Computed values

crystal, symmetry, system, functional, computed band gap [eV]
(010)-oriented monoclinic InAlPSb surface, Cc, 8.5 Å thick film, HISS+SOC, 1.84
Ta2NbAl2, -, "(100)-oriented slab, film thickness ~14 Å, plane indexed on the ordered lattice, In replacing the outermost Al atoms", HSE06, 0.00
Ta2WCu, -, "(110) film, about 9 Å thick", HSE06, 0.00
MgBi2O4, C2/m, "(010) surface, 6.7 Å film", HSEsol, 3.34
(10-10)-oriented rhombohedral SrAu6Si surface, R-3m, 5.8 Å thick film, r2SCAN+rVV10, 0.00
PtAuPdCu3, I4/mmm, -, MN15-L, 0.00
TaNb2W2Mo, -, "(100)-oriented slab, with a thickness of about 10 Å, orientation given in the ordered crystal's own axes", HSE06, 0.00
(010)-oriented monoclinic Zn2SnAs3 surface, Cc, 6.1 Å thick film, r²SCAN, 0.00